Within LAK ΔSCF on r2SCAN geometries, an O atom (of a hydroxyl; neighbours Zn at 2.06 Å (which has 4 O), In at 2.28 Å (6 O), In at 2.32 Å (5 O); H at 0.969 Å; 0.97 Å from the defect) at interstitial H (charge -1; as a hydroxyl; nearest metals Zn at 2.4 Å, In at 2.6 Å, In at 2.7 Å, In at 3.0 Å and In at 3.3 Å) in non-crystalline In–Ga–Zn oxide with [In]:[Ga]:[Zn] = 4:1:1 (remark: a learned potential made the glass; metals trap two of the electrons, and in HSE06 such forms are almost never as stable as charge +1; includes a lasting rearrangement of the glass; without the cell's charged background, about 0.2 eV higher per unit of positive charge) is found to have a ΔBE(O 1s) relative to the O mean in the defect-free film of 1.81 eV.
An O atom (of a hydroxyl; neighbours Ga at 2.04 Å (which has 5 O), In at 2.22 Å (6 O), In at 2.41 Å (6 O); H at 0.972 Å; 0.97 Å from the defect) at interstitial H (charge +1; as a hydroxyl; nearest metals Ga at 2.5 Å, In at 2.6 Å, In at 2.8 Å, In at 3.1 Å and In at 3.3 Å) in non-crystalline In–Ga–Zn oxide with [In]:[Ga]:[Zn] = 3:2:1 was studied in HSE06 ΔSCF on r2SCAN geometries (remark: a learned potential made the glass; without the cell's charged background, about 0.2 eV higher per unit of positive charge), where its ΔBE(O 1s) relative to the O mean in the defect-free film equals 1.83 eV.
Within PBEsol ΔSCF on HSE06 geometries, an O atom (bonded to 1 H at 0.97 Å, 1 Zn at 1.94 Å and 1 In at 2.15 Å; bonded to the added H; 1.8 Å into the amorphous InGaZnO4 from the interface) at Cu on Ga's site with added H (charge -1; 3.7 Å into the amorphous InGaZnO4 from the interface) in a stack of simulation model 2 of a non-crystalline SiO2 layer over non-crystalline InGaZnO4 (remark: atoms' shifts narrowly missed their lab check; one small model of the interface; includes a wider rearrangement of the stack; a lower structure may be missing) is found to have an O 1s core-level shift (CLS) referenced to the same atom in the defect-free cell of 1.16 eV, an initial-state O 1s binding energy shift relative to the same atom in the defect-free structure of 0.71 eV and a final-state component of the O 1s CLS vs. the same atom in the defect-free cell of 0.45 eV.
Within HSE06 ΔSCF on r2SCAN geometries, Sr on Hf's site next to a vacancy of O in HfZrO4 (Pc) (polar orthorhombic phase, Hf and Zr in alternate (001) planes, charge -2, on the O site with 2 Hf at 2.04 to 2.13 Å and 1 Zr at 2.17 Å, atom: O with 2 Zr at 2.08 to 2.22 Å, 1 Hf at 2.12 Å and 1 Sr at 2.52 Å, 2.5 Å from the defect) (remark: such values missed their lab check) is found to have an O 1s BE shift referenced to the same crystallographic site in the pristine host of -0.84 eV and a ΔEB(O 1s) relative to the perfect-crystal O site average of -0.59 eV.